Calculated properties

Calculations on Mn$_{5}$Ti$_{3}$Ge$_{2}$O$_{20}$ in P2/c with r²SCAN+U (remark: the magnetic order is undecided) yield a maximum local moment m$_{max}$ of 2.58 Bohr magnetons, a saturation magnetisation μ_0M_s of 0.12 T and a min(E$_{non}$-FM) − E$_{FM}$ of -3 meV per magnetic atom.

Calculations on Co2Pt in Cmcm with r2SCAN yield a maximum local moment m$_{max}$ of 2.08 Bohr magnetons, a saturation magnetisation μ_0M_s of 1.31 T, a modulus of the electron spin polarization P(E$_{F}$) of 59 % and a min(E$_{non}$-FM) − E$_{FM}$ of 89 meV per magnetic atom.

With r2SCAN, we obtain for SrYNiO$_{4}$ in I4mm a maximum local moment m$_{max}$ of 0.97 Bohr magnetons, a saturation magnetisation μ_0M_s of 0.00 T, a modulus of the electron spin polarization P(E$_{F}$) of 0.00 % and a min(E$_{non}$-FM) − E$_{FM}$ of -4.5 meV per magnetic atom.

Calculations on Sm5Ir2O12 in I41/a with r2SCAN (remark: 4f moments left out) yield a maximum local moment m$_{max}$ of 0.83 Bohr magnetons and a saturation magnetisation μ_0M_s of 0.14 T.